{"formula": "amorphous SiO2 slab terminated with OH at an areal density of 4.1 nm⁻²", "case": "etch step (*O)2SiF2 + HCOOH(g) → (*O)SiF2(OCHO) + *OH (HCOOH breaking the Si-O back bond; once the site has reacted with 1 HF), cleavage of the 1.61 Å bond of the Si initially coordinated by F at 1.57 and 1.58 Å and O at 1.60 and 1.61 Å, cell area 1.45 nm²", "xc": "HSE06-D3(BJ)//r2SCAN+rVV10 with a ωB97M-V cluster correction", "remark": "not checked against measurements; one patch of a glass that a learned potential made; one site of one small amorphous model; the surface is metastable, as it has a lower form", "adsorption energy ΔE_ads of the unreacted species (more negative = more strongly bound) [eV]": -0.67, "relative energy of the product (separated reactants = 0) [eV]": 0.13}
{"formula": "H-terminated Si(100)-(2×1), one H per dimer atom", "case": "etch step (*Ge)(*Si)(*SiH)SiH + HCl(g) → (*Ge)(*SiH)SiHCl + *SiH (HCl breaking the Si-Si back bond; Ge in place of one of the site's Si neighbours), surface unit cell of 1.18 nm²", "xc": "rev-vdW-DF2//r2SCAN+rVV10", "remark": "not checked against measurements", "adsorption energy E_ads prior to reaction, with negative values for exothermic adsorption [eV]": -0.17}